Q: What does optB88-vdW give for SrCuBi (P6$_3$/mmc)?
A: The cell volume per atom is 28 Å3/atom.

Q: What does optPBE-vdW give for Ti4RuPd (P4/mmm)?
A: The cell volume per atom is 16 Å3/atom.

Q: What does r2SCAN give for MgCdZn2O4 (Pmm2)?
A: The cell volume per atom is 13 Å3/atom.

Task: estimate the PBEsol result for AgCuZnTiSe$_4$ (I-4).
Answer: cell volume per atom 23 Å3/atom